Simulation summary

Within r2SCAN+rVV10, La5Te5S (C2/m) is found to have a width of hyperbolic range of 0.00 eV and a mean interband ε2 from 800 to 2500 nm of 7.1.

Within DFT-r2SCAN, intermetallic CaGaSn2 (P4/mmm) is found to have a width of hyperbolic range of 0.00 eV and a mean interband ε2 from 800 to 2500 nm of 48.